First-principles data

According to DFT (PBEsol), the Al-Fe-Co compound Al₂Fe₂Co (#12) (remark: doubtful: it includes the strain energy of another functional's geometry) has an energy relative to the composition-weighted average of Fe₄Co and Al₄Co in their I4/m forms of -133.5 meV/atom.